First-principles data

* a single Ir adatom on bare WC(0001), ending in W: transition-state theory on r²SCAN+rVV10 (remark: this method missed its lab check on barriers; the search for paths was incomplete; a saddle lies slightly off the traced path) rate per path of hopping in the easiest direction (25 °C) 0.064 s⁻¹, rate per path of hopping in the easiest direction (100 °C) 35 s⁻¹, rate per path of hopping in the easiest direction (250 °C) 45000 s⁻¹, rate per path of hopping in the easiest direction (400 °C) 2.4e+06 s⁻¹